DFT results

SiO2 on the Si3N4 substrate in model 2, mean line of the regular Si atoms inside the amorphous SiO2 in a stack
functional: PBEsol ΔSCF on HSE06 geometries
remark: one small model of the interface; includes this model's interface dipole
Si 2p BE vs. amorphous Si3N4 VBM (calibrated to one measured line): 103.02 eV

amorphous layers of HfO2 and SiO2 between TiN(001) contacts with 1.7 × 10¹⁴ cm⁻² of additional oxygen, Si atom (bonded to 5 O at 1.63 to 1.81 Å; bonded to the added O; 3.8 Å into the amorphous SiO2 from the electrode's outer plane) at interstitial O (2.0 Å into the amorphous SiO2 from the electrode's outer plane) in a stack
functional: PBEsol ΔSCF on r²SCAN geometries
remark: atoms' shifts narrowly missed their lab check; one small model of the interface; the oxide's binding energies are probably too high
Si 2p binding energy relative to the Fermi level, calibrated to one measured line: 102.69 eV

SiO2 on the (110) surface of Si0.75Ge0.25 constrained in plane to the silicon lattice, mean line of the regular Si atoms inside the Si0.75Ge0.25 in a stack
functional: HSE06 ΔSCF
remark: one small model of the interface
Si 2p XPS binding energy from the valence-band edge of Si0.75Ge0.25, calibrated with one measured peak: 99.41 eV

MIM structure with a monoclinic HfO2(010) dielectric, TiN(001) electrodes and 3.7 × 10¹⁴ cm⁻² of excess O, added Si atom (bonded to 1 O at 1.67 Å and 3 N at 1.76 to 1.84 Å; 0.4 Å outside the electrode's outer plane) at Si on Ti's site (0.4 Å outside the electrode's outer plane) in a stack
functional: LAK ΔSCF on r²SCAN geometries
remark: atoms' shifts narrowly missed their lab check; one small model of the interface; the oxide's binding energies are probably too high
Si 2p binding energy relative to the Fermi level, calibrated to one measured line: 101.76 eV

bilayer of a-SiO2 on top of a-InGaZnO4, mean line of the regular Si atoms inside the amorphous SiO2 in a stack
functional: PBEsol ΔSCF on HSE06 geometries
remark: one small model of the interface
Si 2p BE vs. amorphous InGaZnO4 VBM (calibrated to one measured line): 101.21 eV

SiO2 on Si(111), mean line of the regular Si atoms inside the amorphous SiO2 in a stack
functional: HSE06 ΔSCF
remark: one small model of the interface; includes this model's interface dipole
Si 2p BE (vs. Si VBM, calibrated to one measured line): 103.00 eV

nitrided SiO2/4H-SiC(11-20), mean line of the regular Si atoms inside the amorphous SiO2 in a stack
functional: HSE06 ΔSCF
remark: one small model of the interface; includes this model's interface dipole
Si 2p core-level binding energy referenced to the VBM of 4H-SiC and calibrated against one experimental peak: 102.06 eV

amorphous SiO2 between W(110) electrodes with 1.8 more O per nm², Si atom (bonded to 2 O at 1.62 to 1.76 Å and 2 W at 2.36 to 2.85 Å; 1.9 Å into the amorphous SiO2 from the electrode's outer plane) in a stack
functional: LAK ΔSCF on r²SCAN geometries
remark: atoms' shifts narrowly missed their lab check; one small model of the interface; the stack has a lower, rebuilt form; the oxide's binding energies are probably too high
Si 2p binding energy relative to the Fermi level, calibrated to one measured line: 100.82 eV